{"formula": "hydroxylated (101) surface of α-cristobalite SiO₂, 4.9 OH nm⁻², all single silanols", "case": "reaction O-SiH(NMe2)2* + H → O-SiH(NMe2)(NMeCH2)* + H2 (hydrogen abstraction by a radical; following O-H* + SiH(NMe2)3 → O-SiH(NMe2)2* + HNMe2; the grafted Si is bonded to one O of the surface), 1.63 nm² slab cell", "xc": "ωB97M-V//r2SCAN+rVV10", "remark": "not checked against measurements", "adsorption energy before reaction (negative if bound) [eV]": 0.11, "reaction energy (from the separated reactants to the separated products) [eV]": -0.34, "reaction energy (from the separated reactants to the separated products, at the best site found) [eV]": -0.50, "reaction energy (from the separated reactants to the adsorbed products, before desorption) [eV]": -0.39, "desorption energy of the gaseous product [eV]": 0.04}
{"formula": "Si(111) terminated with one H per outermost Si atom", "case": "etch step (*Si)SiF3 + H2O(g) → *SiH + SiF3(OH)(g) (H2O breaking the last Si-Si back bond), lateral cell area of 1.15 nm²", "xc": "ωB97M-V//r2SCAN+rVV10", "remark": "not checked against measurements", "adsorption energy before reaction (negative if bound) [eV]": -0.21, "reaction energy (from the separated reactants to the separated products) [eV]": -0.89, "reaction energy (from the separated reactants to the adsorbed products, before desorption) [eV]": -1.11, "desorption energy of the gaseous product [eV]": 0.22}